Computed values

| Formula | Symmetry | System | Functional | Remark | Result |
|---|---|---|---|---|---|
| a-InZnO (In:Zn = 2:1) | - | Zn atom (bonded to 4 O; 3.71 Å from the defect) at an O vacancy (charge 0; the missing O was bonded to 1 In and 2 Zn; nearest metals Zn at 1.7 Å, In at 1.8 Å, Zn at 2.4 Å, In at 3.5 Å and In at 3.5 Å) | LAK on r2SCAN geometries | such values missed their lab check; a learned potential made the glass; includes a lasting rearrangement of the glass | ⁶⁷Zn quadrupole coupling constant (C_Q) 15.3 MHz |
| monoclinic HfO2 | P21/c | Y on Hf's site next to interstitial Li, charge +1, spin 1/2, about C1 symmetry, nucleus: Li with 5 O at 1.80 to 2.19 Å and 3 Hf at 2.43 to 2.81 Å, part of the defect, 5.15 Å from the atom with the most spin | PBEsol on HSE06 geometries | a lower, rearranged state exists | isotropic hyperfine constant a(⁷Li) -0.06 MHz; axial component b of the ⁷Li hyperfine tensor (A∥ = A_iso + 2b) 0.14 MHz; ⁷Li quadrupole coupling constant (QCC) 0.21 MHz; net spin within the atom's Voronoi cell 0.000 electrons |
| aqueous reaction between the NH2O⁻ anion and Si(SiH3)2F-H (a cluster analogue of silicon) that breaks the Si–H bond | - | 3 additional explicit H₂O, etchant at 1 mol L⁻¹, associative reaction path | PBE0-D3(BJ)/SMD//B3LYP-D4 | this method missed its lab check; the change with temperature is unreliable | log10 of the Eyring rate constant per bond (s⁻¹) at 80 °C and 1 M etchant 2.8 |
| reaction Si2Cl6* → 2 SiCl3* on Si-terminated CoSi2(111) precovered with 3.4 (Cp) per nm² | - | in-plane cell area 1.49 nm² | optB88-vdW//rev-vdW-DF2 | the same calculation in rev-vdW-DF2 missed its lab check on clean surfaces' barriers; the layer rearranges into a higher form than its reference, and a lower one may exist; the search may have missed a lower arrangement of the layer; the barrier may be too low, as DFT didn't follow the whole path; DFT didn't follow the whole path | Ea from the adsorbed reactant 2.98 eV; Ea,app (from the gas-phase reactant) 2.19 eV |
| OH(ads) on RuAl(110) with Al/Ru termination | - | - | RPBE//rev-vdW-DF2 | the same calculation in rev-vdW-DF2 missed its lab check | E_form using H2O gas and H2 gas as references -0.28 eV |
| TiN(111), with a full layer of NH in the places of the next N | - | surface N atom (bonded to H and 3 Ti, and to Al of the adsorbate; 0.2 Å above the adsorbate-free surface's top heavy atom) beside the adsorbed product of the step N-H* + AlMe3 → N-AlMe2* + CH4, coverage 1.08 per nm² | r2SCAN ΔSCF on r2SCAN+rVV10 geometries | its lab check passed, but had no case like this; an idealized termination; the product may have lower forms | binding energy of the N 1s photoemission line (zero at the Fermi level, calibrated using one measured line) 397.15 eV; N 1s relative binding energy (substrate line set to zero) -0.07 eV; N 1s core-level shift excluding final-state screening, relative to the same line of the substrate -0.72 eV; screening component of the substrate-referenced nitrogen 1s binding-energy shift 0.65 eV |
| titanium carbide (TiC) | Fm-3m | one added atom of tin, C-site kick-out, with the displaced C kept in the cell | r2SCAN meta-GGA | - | Sn Bader charge -0.01 e; magnetic moment on the Sn atom 0 μB; trace of the relaxation volume tensor 26.2 Å³; minimum Sn-C distance 2.15 Å; minimum Sn-Ti distance 2.42 Å |
| bare Ir(111) substrate | - | ordered monolayer of the carboxylic acid C8H8O2 (R-COOH → RCOO* + ½ H2, R = benzyl), 4.49 × 10¹⁴ molecules/cm², 2 per cell | optB88-vdW on rev-vdW-DF2 geometries | not checked against measurements; a thicker slab probably binds a little more strongly | SAM formation energy per molecule vs the unfunctionalized surface and gas-phase precursor (negative if exothermic) -1.34 eV |